DFT results

Task: estimate the r²SCAN result for interstitial ruthenium diffusion in Ta in P4₂/mnm.
Answer: magnetic moment of Ru in the lowest-energy state 0.0 μ_B, ΔV_rel (ground state) 17.6 Å3 and closest Ru-Ta contact in the lowest-energy structure 2.40 angstrom

Task: estimate the r²SCAN result for an O atom (bonded to 2 Ga and 1 Zn; 2.81 Å from the defect) at interstitial H (charge -1; as H on metal; nearest metals Ga at 1.6 Å, Zn at 3.1 Å, Zn at 3.2 Å, Ga at 3.2 Å and Zn at 3.3 Å) in low-density a-InGaZnO₄ model with ρ = 5.24 g·cm⁻³ (remark: such values missed their lab check; a learned potential made the glass; usually not the lowest form at this charge).
Answer: nuclear quadrupole coupling constant C_Q of ¹⁷O 5.66 MHz and electric field gradient asymmetry parameter 0.23

Task: estimate the r2SCAN+rVV10 result for the reaction RuCp2 → C10H9Ru* + H* (by C-H scission; RuCp2 = bis(cyclopentadienyl)ruthenium) at a full inhibitor layer of pyridine (bound by pyridine → pyridine*; 2.5 per nm²), less one molecule per cell, on bare Ru(0001) (1.57 nm² cell) (remark: not checked against measurements; from a constrained structure, not a true saddle).
Answer: energy of the transition state with respect to the separated reactants -0.63 eV, activation barrier from the adsorbed state 0.11 eV and change in transition-state energy on inhibition, inhibited minus uninhibited, most favourable site on each surface 1.45 eV

Q: What does HISS give for an iron-for-indium substitution in c-In₂O₃ (In site type: 6 × O at mean 2.18 Å, spin polarization 3 μB at q = +2 and 4 μB at q = +1, metastable minimum used for q = +1) (remark: a lower electronic state was found; such barriers missed their lab check, and real ones can be far lower)?
A: The Marcus barrier for conduction-band electron capture by the +2 charge state is 1.05 eV.

Task: estimate the r2SCAN+rVV10 result for (cyclopentadienyl)tris(dimethylamido)hafnium adsorbed on a full inhibitor layer of pyrrole (bound by pyrrole → C4H4N* + ½ H2; 4.0 per nm²), less one molecule per cell, on bare copper(111) (A = 1.48 nm² per cell).
Answer: minimum interatomic distance between H of the adsorbed molecule and Cu of the substrate surface 2.71 angstrom, vertical distance of the precursor's Hf above the undisturbed layer's highest heavy atom 1.5 angstrom and net molecular charge in the adsorbed state (Bader partitioning) 0.04 e

Task: estimate the r2SCAN+rVV10 result for the reaction N-H* + Hf(NMe2)4 → N-Hf(NMe2)3* + HNMe2 (first ligand exchange) on β-Si3N4(10-10) with 4.5 NH2 and 4.5 NH per nm² (1.32 nm² cell) (remark: this method missed its lab check on barriers).
Answer: activation energy from the adsorbed state 0.32 eV, ETS − E(separated reactants) -0.78 eV, reverse barrier height with respect to the products in their adsorbed state 0.76 eV and energetic span of the reaction path, desorption included (largest rise from any state to a later one) 0.77 eV

Q: What does r²SCAN give for the fcc-Cu(111)/melt-quenched-Ta₂ON/fcc-Cu(111) stack with a barrier of about 10 Å (most stable of 3 small realizations, stack listed from the bottom, parallel close-packed rows, two leads twin-related) (remark: this method missed its lab check; a learned potential made the glass)?
A: The rigid-separation work at the weakest cleavage plane is 2.91 J/m2, the relaxed W_sep at the weakest rigid cut is 2.71 J/m2, the unrelaxed separation work between the underlying Cu and the Ta₂ON is 3.41 J/m2 and the rigid W_sep of the interface between Ta₂ON and upper Cu is 4.31 J/m2.

Task: estimate the PBEsol on HSE06 geometries result for a zirconium-for-hafnium substitution in monoclinic HfO₂ (spin-1/2 center with charge -1 and roughly C1 symmetry).
Answer: integrated spin density summed over all Hf sites 0.34 electrons, integrated spin density summed over all O sites 0.34 electrons and integrated spin density summed over all Zr sites 0.32 electrons